Calculated properties

1. Li2CaThTe4 [P2/m], neutral missing Li atom (VLi) (site 1 of 2), 32-atom cell, from the pure elements: r2SCAN+SOC (remark: doubtful: it includes the strain energy of another functional's geometry) formation energy 2.50 eV
2. Ni3ZnAl2 [P4/mmm], Cu at the Al position (CuAl), 1 in 8: GAM density of states within about 0.4 eV of the Fermi level 0.533 states/eV per atom